Relaxed structures from a DFT study of these cases:
- H2 adsorbed on hydroxylated monoclinic ZrO2(-111), with 4.5 bridging OH per nm², carrying the product of Mo(C6H6)2 → Mo(C6H6)* + C6H6
- the reaction Mo(C6H6)* + H2 → MoH(C6H6·H)* on hydroxylated monoclinic ZrO2(-111), with 4.5 bridging OH per nm², carrying the product of Mo(C6H6)2 → Mo(C6H6)* + C6H6
- the reaction Mo(C6H6)* + H2 → Mo(H2)* + C6H6 (with the co-reactant's H-H bond parted) on hydroxylated monoclinic ZrO2(-111), with 4.5 bridging OH per nm², carrying the product of Mo(C6H6)2 → Mo(C6H6)* + C6H6

They can include metastable forms and reference structures, such as a clean host or a free molecule. Learned potentials proposed many of the starting structures, and made any amorphous part.

A slab (H14MoO78Zr36), relaxed in r2SCAN+rVV10 with the first 45 atoms held:
129
Lattice="11.9703 0 0 -4.9808 11.1149 0 0 0 30" pbc="T T F"
H 0.136 2.003 6.001
H 6.455 5.707 6.001
H 0.808 9.414 6
H 7.439 2.711 6.131
H 1.79 6.416 6.131
H -3.862 10.115 6.135
O -0.314 2.757 6.399
O 6.005 6.461 6.4
O 0.357 10.167 6.4
O 7.946 3.331 6.665
O 2.297 7.037 6.664
O -3.355 10.739 6.665
O 10.665 0.424 7.316
O 5.014 4.129 7.315
O -0.636 7.834 7.316
O 4.149 0.677 7.63
O 8.146 0.699 7.563
Zr 9.684 2.355 7.648
O -1.501 4.382 7.631
O 2.496 4.404 7.561
Zr 4.033 6.059 7.648
O -3.155 8.109 7.562
O 4.819 8.087 7.63
Zr -1.617 9.764 7.648
Zr 3.741 2.632 8.046
Zr -1.91 6.337 8.046
Zr 4.411 10.042 8.046
Zr 6.226 0.108 8.101
Zr 0.575 3.813 8.1
Zr 6.894 7.518 8.101
O 1.751 2.014 8.175
O 8.07 5.719 8.178
O 2.42 9.424 8.178
Zr 0.501 0.4 8.405
Zr 6.821 4.106 8.405
Zr 1.17 7.811 8.405
O 5.89 2.14 8.743
O 0.24 5.845 8.743
O 6.559 9.55 8.743
O -0.659 2.231 9.026
O 5.661 5.936 9.027
O 0.01 9.641 9.027
O 8.57 3.07 9.241
O 2.919 6.775 9.241
O -2.731 10.48 9.241
O 3.804 3.014 9.983
O -1.851 6.704 9.99
O 4.457 10.407 9.99
O 6.678 0.198 10.324
O 1.037 3.896 10.314
O 7.345 7.603 10.323
O 0.23 0.306 10.542
O 6.561 4.027 10.547
O 0.919 7.724 10.541
Zr -0.099 5.729 10.827
Zr 6.228 9.445 10.848
Zr 5.555 2.041 10.871
O 4.242 0.463 11.033
O -1.402 4.171 11.033
O 4.922 7.871 11.06
Zr -0.285 2.335 11.157
Zr 6.058 6.036 11.206
Zr 0.38 9.749 11.17
Zr 8.61 3.565 11.269
Zr 2.98 7.284 11.255
Zr -2.684 10.951 11.256
O 9.735 1.725 11.411
O -1.568 9.131 11.398
O 4.087 5.452 11.467
Zr 8.412 0.167 11.581
Zr 2.816 3.826 11.573
Zr -2.877 7.555 11.59
O 1.769 1.855 11.869
O 8.127 5.581 11.866
O 2.424 9.295 11.895
O 7.288 2.012 12.123
O 1.654 5.688 12.094
O -4.009 9.392 12.108
O 4.562 2.911 12.446
O -1.038 6.637 12.44
O 5.178 10.289 12.445
O -0.24 2.806 13.185
O 0.395 10.179 13.217
O 6.143 6.489 13.252
O 8.933 3.634 13.411
O 3.268 7.422 13.441
O -2.342 11.04 13.397
O 8.055 0.078 13.677
O 2.451 3.695 13.665
O -3.18 7.445 13.676
Zr 1.484 1.736 14.01
Zr 7.895 5.485 14.091
Zr 2.138 9.225 14.063
Zr 2.05 5.73 14.16
O 0.229 0.164 14.259
Zr 7.716 2.089 14.338
Zr -3.551 9.472 14.316
O 6.495 3.916 14.379
Zr -1.013 6.959 14.389
Zr 5.214 10.696 14.381
Zr 4.489 3.191 14.508
O 0.988 7.55 14.496
Zr 4.967 7.422 14.728
O 5.761 1.461 14.788
O 9.794 1.519 14.794
Zr -1.341 3.509 14.78
O 0.25 5.131 14.824
O -1.479 8.905 14.806
O 6.47 8.915 14.775
Zr -0.728 10.922 14.816
O -2.176 5.411 15.039
O 3.926 5.356 14.963
O 3.233 1.689 15.16
O 3.886 9.271 15.179
O 0.371 2.529 15.761
O 0.998 10.013 15.791
O 8.634 3.151 16.028
Mo 5.766 5.173 16.034
O 7.514 6.235 16.041
O -2.712 10.489 16.039
H 0.905 3.127 16.295
H 1.816 0.129 16.433
H 1.512 10.563 16.39
H 4.832 3.749 16.535
H 8.221 3.847 16.557
H 7.773 6.839 16.745
O 4.936 7.008 16.766
H 4.482 7.182 17.59
H 6.022 5.062 17.698

A slab (H14MoO78Zr36), relaxed in r2SCAN+rVV10 with the first 45 atoms held:
129
Lattice="11.9703 0 0 -4.9808 11.1149 0 0 0 30" pbc="T T F"
H 0.136 2.003 6.001
H 6.455 5.707 6.001
H 0.808 9.414 6
H 7.439 2.71 6.131
H 1.79 6.416 6.131
H -3.862 10.115 6.135
O -0.314 2.757 6.399
O 6.005 6.461 6.4
O 0.357 10.167 6.4
O 7.946 3.331 6.665
O 2.297 7.037 6.664
O -3.355 10.739 6.665
O 10.665 0.424 7.316
O 5.014 4.129 7.315
O -0.636 7.834 7.316
O 4.15 0.677 7.63
O 8.146 0.699 7.563
Zr 9.684 2.355 7.648
O -1.501 4.382 7.631
O 2.496 4.404 7.561
Zr 4.033 6.059 7.648
O -3.154 8.109 7.562
O 4.819 8.087 7.63
Zr -1.617 9.764 7.648
Zr 3.741 2.632 8.046
Zr -1.91 6.337 8.046
Zr 4.411 10.042 8.046
Zr 6.226 0.108 8.101
Zr 0.575 3.813 8.1
Zr 6.894 7.518 8.101
O 1.75 2.014 8.175
O 8.07 5.719 8.178
O 2.42 9.424 8.178
Zr 0.501 0.4 8.405
Zr 6.821 4.106 8.405
Zr 1.17 7.811 8.405
O 5.89 2.14 8.743
O 0.24 5.845 8.743
O 6.559 9.55 8.743
O -0.659 2.231 9.026
O 5.661 5.936 9.027
O 0.01 9.641 9.027
O 8.57 3.07 9.241
O 2.919 6.775 9.241
O -2.731 10.48 9.241
O 3.798 3.001 9.989
O -1.846 6.703 9.986
O 4.452 10.411 9.991
O 6.681 0.196 10.336
O 1.034 3.896 10.319
O 7.347 7.602 10.315
O 0.231 0.312 10.541
O 6.564 4.023 10.544
O 0.92 7.723 10.548
Zr -0.092 5.727 10.83
Zr 6.225 9.449 10.844
Zr 5.545 2.044 10.889
O 4.245 0.465 11.044
O -1.408 4.171 11.036
O 4.927 7.87 11.051
Zr -0.285 2.34 11.168
Zr 6.045 6.034 11.169
Zr 0.391 9.75 11.18
Zr 8.615 3.542 11.252
Zr 2.982 7.28 11.27
Zr -2.685 10.961 11.257
O 9.729 1.723 11.404
O 4.086 5.448 11.428
O -1.563 9.135 11.394
Zr 8.41 0.158 11.599
Zr 2.823 3.827 11.587
Zr -2.865 7.575 11.566
O 1.766 1.861 11.879
O 8.123 5.576 11.857
O 2.439 9.283 11.907
O 7.291 2.006 12.142
O 1.657 5.686 12.098
O -4.007 9.4 12.093
O -1.055 6.623 12.441
O 5.181 10.294 12.437
O 4.578 2.945 12.464
O -0.262 2.808 13.195
O 6.102 6.418 13.229
O 0.411 10.174 13.218
O 8.904 3.646 13.415
O -2.339 11.038 13.389
O 3.299 7.383 13.452
O -3.191 7.447 13.641
O 8.058 0.042 13.71
O 2.435 3.705 13.677
Zr 1.476 1.741 14.017
Zr 7.91 5.482 13.996
Zr 2.181 9.184 14.08
Zr 2.028 5.736 14.174
O 0.234 0.164 14.262
Zr -3.549 9.483 14.307
Zr 7.728 2.074 14.365
Zr -1.043 6.958 14.39
Zr 5.218 10.651 14.381
O 0.97 7.544 14.48
Zr 4.468 3.245 14.564
O 6.503 4.009 14.567
O 9.812 1.5 14.747
O 5.772 1.495 14.787
Zr -1.375 3.51 14.807
O 0.168 5.14 14.81
Zr 5.08 7.271 14.8
O -1.483 8.902 14.788
O 6.467 8.933 14.75
Zr -0.71 10.933 14.799
O 3.856 5.366 15.019
O 3.232 1.681 15.139
O -2.296 5.457 15.104
O 3.938 9.166 15.188
O 7.107 6.539 15.705
O 0.35 2.54 15.767
O 1.013 10.01 15.777
O 8.67 3.091 16.023
O -2.697 10.486 16.033
H 0.878 3.123 16.322
Mo 5.673 4.947 16.324
H 1.841 0.13 16.43
H 7.714 6.763 16.415
H 1.507 10.496 16.443
H 8.145 3.769 16.509
H 4.645 3.529 16.707
O 4.812 6.723 16.93
H 7.041 4.601 17.365
H 5.4 7.249 17.487

A slab (H14MoO78Zr36, net moment 2 μB), relaxed in r2SCAN+rVV10 with the first 45 atoms held:
129
Lattice="11.9703 0 0 -4.9808 11.1149 0 0 0 30" pbc="T T F"
H 0.136 2.003 6.001
H 6.455 5.707 6.001
H 0.808 9.414 6
H 7.439 2.71 6.131
H 1.79 6.416 6.131
H -3.862 10.115 6.135
O -0.314 2.757 6.399
O 6.005 6.461 6.4
O 0.357 10.167 6.4
O 7.946 3.331 6.665
O 2.297 7.037 6.664
O -3.355 10.739 6.665
O 10.665 0.424 7.316
O 5.014 4.129 7.315
O -0.636 7.834 7.316
O 4.15 0.677 7.63
O 8.146 0.699 7.563
Zr 9.684 2.355 7.648
O -1.501 4.382 7.631
O 2.496 4.404 7.561
Zr 4.033 6.059 7.648
O -3.154 8.109 7.562
O 4.819 8.087 7.63
Zr -1.617 9.764 7.648
Zr 3.741 2.632 8.046
Zr -1.91 6.337 8.046
Zr 4.411 10.042 8.046
Zr 6.226 0.108 8.101
Zr 0.575 3.813 8.1
Zr 6.894 7.518 8.101
O 1.75 2.014 8.175
O 8.07 5.719 8.178
O 2.42 9.424 8.178
Zr 0.501 0.4 8.405
Zr 6.821 4.106 8.405
Zr 1.17 7.811 8.405
O 5.89 2.14 8.743
O 0.24 5.845 8.743
O 6.559 9.55 8.743
O -0.659 2.231 9.026
O 5.661 5.936 9.027
O 0.01 9.641 9.027
O 8.57 3.07 9.241
O 2.919 6.775 9.241
O -2.731 10.48 9.241
O 3.799 2.998 9.99
O -1.846 6.702 9.986
O 4.452 10.41 9.99
O 6.68 0.194 10.333
O 1.036 3.898 10.319
O 7.345 7.603 10.317
O 0.231 0.311 10.54
O 6.563 4.022 10.544
O 0.92 7.721 10.547
Zr -0.094 5.728 10.831
Zr 6.224 9.449 10.844
Zr 5.552 2.041 10.882
O 4.247 0.465 11.049
O -1.407 4.17 11.034
O 4.924 7.87 11.052
Zr -0.286 2.339 11.167
Zr 6.042 6.036 11.18
Zr 0.39 9.747 11.18
Zr 8.614 3.541 11.253
Zr 2.982 7.279 11.271
Zr -2.685 10.961 11.257
O 9.73 1.722 11.401
O 4.081 5.446 11.428
O -1.564 9.135 11.39
Zr 8.409 0.158 11.599
Zr 2.817 3.828 11.582
Zr -2.867 7.576 11.567
O 1.764 1.859 11.875
O 8.124 5.575 11.853
O 2.438 9.283 11.905
O 7.291 2.005 12.134
O 1.656 5.688 12.106
O -4.007 9.402 12.095
O -1.053 6.626 12.439
O 5.182 10.295 12.436
O 4.581 2.942 12.464
O -0.262 2.806 13.193
O 6.102 6.422 13.233
O 0.406 10.154 13.219
O 8.909 3.642 13.411
O -2.337 11.039 13.391
O 3.303 7.389 13.458
O -3.192 7.447 13.638
O 8.056 0.045 13.703
O 2.432 3.697 13.667
Zr 1.466 1.742 14.014
Zr 7.896 5.479 13.985
Zr 2.177 9.185 14.078
Zr 2.046 5.733 14.176
O 0.233 0.164 14.255
Zr -3.547 9.48 14.306
Zr 7.724 2.082 14.373
Zr -1.038 6.952 14.39
Zr 5.214 10.665 14.379
Zr 4.464 3.202 14.538
O 0.978 7.536 14.486
O 6.533 3.951 14.558
O 9.81 1.508 14.746
O 5.754 1.462 14.753
Zr -1.376 3.515 14.807
O 0.18 5.138 14.806
Zr 5.075 7.321 14.83
O -1.483 8.896 14.789
O 6.466 8.945 14.763
Zr -0.711 10.922 14.801
O 3.912 5.327 14.972
O 3.224 1.687 15.147
O -2.294 5.453 15.09
O 3.93 9.194 15.193
O 7.109 6.537 15.698
O 0.348 2.539 15.764
O 1.011 10.001 15.778
O 8.677 3.091 16.039
O -2.695 10.484 16.031
H 0.876 3.114 16.328
Mo 5.667 5.008 16.288
H 1.843 0.126 16.432
H 7.656 6.805 16.443
H 1.506 10.484 16.446
H 8.154 3.751 16.545
H 4.772 3.491 16.656
O 4.736 6.832 16.916
H 6.977 4.67 17.427
H 4.964 7.348 17.693

A slab (C6H20MoO78Zr36), relaxed in r2SCAN+rVV10 with the first 45 atoms held:
141
Lattice="11.9703 0 0 -4.9808 11.1149 0 0 0 30" pbc="T T F"
H 0.136 2.003 6.001
H 6.455 5.707 6.001
H 0.808 9.414 6
H 7.439 2.711 6.131
H 1.79 6.416 6.131
H -3.862 10.115 6.135
O -0.314 2.757 6.399
O 6.005 6.461 6.4
O 0.357 10.167 6.4
O 7.946 3.331 6.665
O 2.297 7.037 6.664
O -3.355 10.739 6.665
O 10.665 0.424 7.316
O 5.014 4.129 7.315
O -0.636 7.834 7.316
O 4.149 0.677 7.63
O 8.146 0.699 7.563
Zr 9.684 2.355 7.648
O -1.501 4.382 7.631
O 2.496 4.404 7.561
Zr 4.033 6.059 7.648
O -3.155 8.109 7.562
O 4.819 8.087 7.63
Zr -1.617 9.764 7.648
Zr 3.741 2.632 8.046
Zr -1.91 6.337 8.046
Zr 4.411 10.042 8.046
Zr 6.226 0.108 8.101
Zr 0.575 3.813 8.1
Zr 6.894 7.518 8.101
O 1.751 2.014 8.175
O 8.07 5.719 8.178
O 2.42 9.424 8.178
Zr 0.501 0.4 8.405
Zr 6.821 4.106 8.405
Zr 1.17 7.811 8.405
O 5.89 2.14 8.743
O 0.24 5.845 8.743
O 6.559 9.55 8.743
O -0.659 2.231 9.026
O 5.661 5.936 9.027
O 0.01 9.641 9.027
O 8.57 3.07 9.241
O 2.919 6.775 9.241
O -2.731 10.48 9.241
O 3.798 3.024 9.988
O -1.849 6.712 9.988
O 4.465 10.414 9.987
O 6.677 0.188 10.323
O 1.045 3.906 10.325
O 7.348 7.606 10.317
O 0.242 0.315 10.545
O 6.558 4.025 10.544
O 0.919 7.718 10.548
Zr -0.093 5.729 10.835
Zr 6.233 9.446 10.845
Zr 5.539 2.05 10.885
O 4.24 0.462 11.018
O -1.4 4.171 11.008
O 4.914 7.878 11.036
Zr -0.277 2.346 11.167
Zr 8.618 3.554 11.248
Zr 6.048 6.039 11.179
Zr 0.387 9.749 11.162
Zr 2.982 7.271 11.264
Zr -2.682 10.962 11.258
O 9.746 1.724 11.408
O -1.563 9.133 11.405
O 4.087 5.451 11.452
Zr 8.419 0.164 11.573
Zr 2.825 3.83 11.606
Zr -2.877 7.567 11.583
O 1.775 1.873 11.891
O 8.12 5.577 11.854
O 2.443 9.279 11.892
O 7.308 1.998 12.089
O 1.653 5.693 12.136
O -4.003 9.398 12.108
O -1.087 6.607 12.442
O 5.207 10.301 12.44
O 4.529 2.895 12.47
O -0.236 2.825 13.192
O 6.138 6.527 13.192
O 0.427 10.214 13.195
O 8.995 3.662 13.376
O -2.329 11.046 13.386
O 3.301 7.392 13.476
O 8.079 0.068 13.667
O 2.459 3.745 13.732
O -3.209 7.445 13.685
Zr 1.507 1.766 14.023
Zr 7.849 5.444 13.997
Zr 2.167 9.212 14.038
O 6.537 3.875 14.138
Zr 2.044 5.75 14.216
O 0.256 0.181 14.278
Zr 7.704 2.096 14.298
Zr -3.523 9.491 14.315
Zr -1.073 6.957 14.385
O 0.949 7.568 14.392
Zr 5.245 10.716 14.372
Zr 4.555 3.285 14.582
O 5.813 1.477 14.824
O 9.811 1.535 14.808
Zr -1.376 3.534 14.779
O 0.157 5.166 14.8
Zr 5.052 7.393 14.769
O -1.47 8.918 14.778
O 6.509 8.92 14.817
Zr -0.698 10.945 14.782
O 4.047 5.399 14.927
O 3.292 1.703 15.1
O -2.335 5.464 15.12
O 3.958 9.236 15.114
O 6.669 6.08 15.743
O 0.379 2.578 15.76
O 1.034 10.003 15.768
O 8.553 3.166 15.984
O -2.656 10.519 16.03
H 0.891 3.232 16.25
H 1.539 10.6 16.329
H 1.873 0.15 16.441
H 8.049 3.887 16.382
H 7.074 6.526 16.495
H 1.648 6.66 16.606
H 2.223 6.2 16.806
O 4.608 7.189 16.805
H 5.093 1.938 17.018
Mo 4.771 5.033 16.972
H 2.74 2.76 17.288
H 4.092 7.788 17.347
C 4.891 2.843 17.577
C 3.556 3.32 17.728
H 6.988 3.218 17.985
C 5.975 3.572 18.137
C 3.299 4.473 18.525
H 2.285 4.818 18.685
C 5.725 4.7 18.97
C 4.393 5.125 19.162
H 6.546 5.243 19.421
H 4.209 6.058 19.685

A slab (C6H18MoO78Zr36), relaxed in r2SCAN+rVV10 with the first 45 atoms held:
139
Lattice="11.9703 0 0 -4.9808 11.1149 0 0 0 30" pbc="T T F"
H 0.136 2.003 6.001
H 6.455 5.707 6.001
H 0.808 9.414 6
H 7.439 2.71 6.131
H 1.79 6.416 6.131
H -3.862 10.115 6.135
O -0.314 2.757 6.399
O 6.005 6.461 6.4
O 0.357 10.167 6.4
O 7.946 3.331 6.665
O 2.297 7.037 6.664
O -3.355 10.739 6.665
O 10.665 0.424 7.316
O 5.014 4.129 7.315
O -0.636 7.834 7.316
O 4.15 0.677 7.63
O 8.146 0.699 7.563
Zr 9.684 2.355 7.648
O -1.501 4.382 7.631
O 2.496 4.404 7.561
Zr 4.033 6.059 7.648
O -3.154 8.109 7.562
O 4.819 8.087 7.63
Zr -1.617 9.764 7.648
Zr 3.741 2.632 8.046
Zr -1.91 6.337 8.046
Zr 4.411 10.042 8.046
Zr 6.226 0.108 8.101
Zr 0.575 3.813 8.1
Zr 6.894 7.518 8.101
O 1.75 2.014 8.175
O 8.07 5.719 8.178
O 2.42 9.424 8.178
Zr 0.501 0.4 8.405
Zr 6.821 4.106 8.405
Zr 1.17 7.811 8.405
O 5.89 2.14 8.743
O 0.24 5.845 8.743
O 6.559 9.55 8.743
O -0.659 2.231 9.026
O 5.661 5.936 9.027
O 0.01 9.641 9.027
O 8.57 3.07 9.241
O 2.919 6.775 9.241
O -2.731 10.48 9.24
O 3.8 3.014 9.99
O -1.851 6.707 9.99
O 4.46 10.416 9.986
O 6.678 0.191 10.329
O 1.041 3.904 10.325
O 7.35 7.603 10.312
O 0.238 0.312 10.543
O 6.56 4.025 10.545
O 0.921 7.72 10.547
Zr -0.095 5.73 10.836
Zr 6.232 9.445 10.841
Zr 5.542 2.046 10.884
O 4.244 0.46 11.031
O -1.404 4.173 11.017
O 4.914 7.878 11.03
Zr -0.28 2.343 11.163
Zr 6.049 6.039 11.168
Zr 0.389 9.745 11.167
Zr 8.615 3.557 11.259
Zr 2.983 7.27 11.263
Zr -2.683 10.955 11.258
O 9.737 1.728 11.409
O 4.088 5.448 11.442
O -1.561 9.128 11.398
Zr 8.416 0.167 11.58
Zr 2.82 3.834 11.599
Zr -2.876 7.566 11.586
O 1.778 1.864 11.88
O 8.11 5.581 11.87
O 2.447 9.273 11.904
O 7.298 2.007 12.112
O 1.653 5.695 12.127
O -4.007 9.392 12.103
O -1.073 6.618 12.448
O 5.205 10.308 12.429
O 4.543 2.905 12.476
O -0.242 2.813 13.181
O 6.115 6.528 13.181
O 0.434 10.196 13.202
O 8.971 3.664 13.396
O -2.334 11.019 13.38
O 3.313 7.376 13.479
O 8.077 0.07 13.674
O 2.447 3.731 13.701
O -3.201 7.451 13.682
Zr 1.508 1.759 14.008
Zr 7.841 5.476 14.028
Zr 2.181 9.198 14.055
Zr 2.042 5.734 14.214
O 0.263 0.181 14.292
Zr 7.729 2.101 14.325
O 6.551 3.891 14.292
Zr -3.519 9.486 14.325
Zr -1.062 6.952 14.397
O 0.973 7.552 14.449
Zr 5.249 10.722 14.358
Zr 4.56 3.253 14.565
O 9.82 1.537 14.8
Zr -1.36 3.535 14.782
O 0.162 5.159 14.788
Zr 5.075 7.402 14.753
O -1.46 8.912 14.788
O 6.492 8.936 14.784
Zr -0.69 10.923 14.783
O 5.831 1.478 14.865
O 4.06 5.343 14.925
O 3.305 1.672 15.056
O -2.318 5.456 15.112
O 3.979 9.249 15.114
O 0.413 2.606 15.745
O 6.777 6.329 15.709
O 1.047 10.006 15.775
O 8.639 3.147 16.036
O -2.654 10.51 16.036
H 0.961 3.294 16.152
H 1.55 10.634 16.303
H 1.864 0.141 16.435
H 8.214 3.909 16.445
H 6.508 5.735 16.429
O 4.077 7.028 16.624
Mo 4.052 4.956 16.967
H 4.959 1.979 17.09
H 2.486 2.329 17.267
H 3.98 7.697 17.305
C 4.559 2.835 17.619
C 3.16 3.023 17.745
H 6.518 3.64 18.095
C 5.448 3.765 18.223
C 2.654 4.12 18.498
H 1.586 4.286 18.561
C 4.94 4.836 19.014
C 3.545 4.998 19.161
H 5.621 5.556 19.449
H 3.155 5.857 19.693
